tetragonal Zn4SSe2Te (space group I-42m)
functional: DFT (PBEsol)
elastic Debye temperature: 274.1 K

hexagonal CuPtW (space group P-6m2)
functional: HSE06 hybrid DFT
elastic Debye temperature: 354.9 K

Hf2Mn (space group I4/mmm)
functional: HSE06 hybrid DFT
elastic Debye temperature: 307.6 K

monoclinic MgSbSe2Br (space group C2/m)
functional: DFT (PBEsol)
elastic Debye temperature: 225.6 K

rhombohedral Ca3Sr3GeS8 (space group R-3m)
functional: DFT (PBEsol)
elastic Debye temperature: 361.6 K

tetragonal ScFrO2 (space group I-42d)
functional: DFT (PBEsol)
elastic Debye temperature: 190.1 K

monoclinic CrSc2CuO6 (space group C2/m)
functional: PET-OMat-S (machine-learned potential)
remark: doubtful: it relaxed to a cell whose proportions differ from the given one's by over 8%
elastic Debye temperature: 453.3 K

tetragonal CdLi2Br4 (space group P-42m)
functional: PBEsol+U+D3(BJ)-ATM
elastic Debye temperature: 140.3 K

monoclinic TiB3N4 (space group Pm)
functional: DFT (PBEsol)
elastic Debye temperature: 1131 K

monoclinic ordered Tl2S0.5Se0.5 (space group C2/m)
functional: rVV10
elastic Debye temperature: 115.7 K

orthorhombic Cu2Ta (space group Fmmm)
functional: EAM (force field)
remark: doubtful: it relaxed to a cell whose proportions differ from the given one's by over 8%
elastic Debye temperature: 258.6 K

trigonal Ti2HfSiC4 (space group P3m1)
functional: DFT-LDA
elastic Debye temperature: 454.3 K

orthorhombic InRbBr3 (space group Imm2)
functional: PET-OMat-S+D3(BJ) (machine-learned potential)
elastic Debye temperature: 94.19 K

Au2CdZn3AlGaS8 (space group P1)
functional: r2SCAN meta-GGA
elastic Debye temperature: 256.5 K

CrGeF6 (space group R-3)
functional: r2SCAN meta-GGA
elastic Debye temperature: 340.8 K

orthorhombic NbTi3C3N (space group Amm2)
functional: DFT (PBEsol)
elastic Debye temperature: 908.2 K

orthorhombic CuMgCsSe2 (space group Cmme)
functional: DFT (PBEsol)
elastic Debye temperature: 173.4 K

trigonal InCaP (space group P3m1)
functional: DFT (PBEsol)
elastic Debye temperature: 294.2 K

Al3P2As (space group Imm2)
functional: GFN1-xTB (tight binding)
elastic Debye temperature: 423.6 K

orthorhombic Ga3PAsSb (space group Imm2)
functional: PET-OMat-S (machine-learned potential)
elastic Debye temperature: 303.8 K

Li2SrCaAs2 (space group P-3m1)
functional: DFT (PBEsol)
elastic Debye temperature: 368.1 K

tetragonal PtZrO4 (space group I41md)
functional: HSEsol
elastic Debye temperature: 481.8 K

orthorhombic Cu2SiS3 (space group Imm2)
functional: DFT (PBEsol)
elastic Debye temperature: 392.2 K

trigonal SrGe2Te3 (space group P-3m1)
functional: HSE06 hybrid DFT
elastic Debye temperature: 252.0 K